According to r2SCAN meta-GGA, Pd8Cu3 (C2/m) has a stiffness matrix element C11 of 249 GPa, a stiffness matrix element C12 of 161 GPa, a stiffness matrix element C13 of 127 GPa, a stiffness matrix element C22 of 208 GPa, a stiffness matrix element C23 of 162 GPa and a stiffness matrix element C33 of 243 GPa.
According to r2SCAN meta-GGA, AlSnP14 (Pnma) has a centroid of the occupied P 3p PDOS (E_F = 0) of -5.41 eV.
According to r2SCAN meta-GGA, NbIr3Ga2 (P4/mmm) has an optical reflectivity R at 450 nm of 45 %, an optical reflectivity R at 550 nm of 57 %, an optical reflectivity R at 633 nm of 53 % and an optical reflectivity R at 650 nm of 53 %.
According to r2SCAN meta-GGA, Zr2FePdCu2In2 (P-4m2) has a 3d orbital population per Cu atom (occupied states) of 9.7, a centroid of the occupied Cu 3d PDOS (E_F = 0) of -3.28 eV, a 5s orbital population per In atom (occupied states) of 1.2, a centroid of the occupied In 5s PDOS (E_F = 0) of -6.47 eV, a 5p orbital population per In atom (occupied states) of 2.7 and a centroid of the occupied In 5p PDOS (E_F = 0) of -2.90 eV.
According to r2SCAN with spin–orbit coupling, monoclinic YGeF7 (P21, monoclinic) has a valence-band spin splitting of 2 meV and a conduction-band spin splitting of 0.00 meV.
At the r2SCAN+rVV10 shifted to the HSE06 gap level, triclinic C16H24Mn2N2O10 (P-1, triclinic) shows a principal refractive index at 589 nm (48° from b) of 1.58, a n (λ = 589 nm, E at 33° to a) of 1.59 and a 589 nm refractive index for polarization 38° off the c-axis of 1.73.
According to r2SCAN+rVV10, triclinic USeBr (P-1, triclinic) has a centroid of the occupied Br 4p PDOS (E_VBM = 0) of -4.68 eV.
According to r2SCAN+U, Ce11O20 (P-1) has a density of 6.73 g/cc.
At the r2SCAN meta-GGA level, orthorhombic TiMo2Cr2 (Cmcm, orthorhombic) shows a PDOS(E_F) of titanium 3d orbitals per eV per atom of Ti of 0.81, a PDOS(E_F) of molybdenum 4d orbitals per eV per atom of Mo of 0.36 and a PDOS(E_F) of chromium 3d orbitals per eV per atom of Cr of 0.71.
According to r2SCAN meta-GGA, tetragonal Sr12Sn4N3 (P4/mmm, tetragonal) has a PDOS(E_F) of strontium 4d orbitals per eV per atom of Sr of 0.32, a PDOS(E_F) of tin 5s orbitals per eV per atom of Sn of 0.006, a PDOS(E_F) of tin 5p orbitals per eV per atom of Sn of 1.37 and a PDOS(E_F) of nitrogen 2p orbitals per eV per atom of N of 0.26.
According to r2SCAN meta-GGA, LaRhAsN (P4/nmm) has a V/N of 17 A^3/atom.
According to r2SCAN+rVV10, SbNS2Cl6 (Immm) has a principal EFG component V_zz at the Sb site of -1.98 ×10²¹ V/m², an EFG asymmetry (Sb) of 0.31, a magnitude of C_Q(Sb) of 26.0 MHz, a Sb NQR frequency ν_NQR (highest line) of 7.66 MHz, a principal EFG component V_zz at the N site of 0.20 ×10²¹ V/m² and an EFG asymmetry (N) of 0.42.